Simulation summary

compound  symmetry  theory  remark  Bi-site bond distance averaged over the first neighbor shell [angstrom]
rhombohedral BiAlO<sub>3</sub>  R3  DFT-PBE  doubtful: the result may have an error that comes from the set-up or the analysis  2.386